Computed values

* Cs2CoSe2O6 in C2/m: PBE+U a 9.913 Å, unit-cell parameter b 5.671 Å, c lattice constant 7.904 Å, conventional unit cell angle β 114.4 °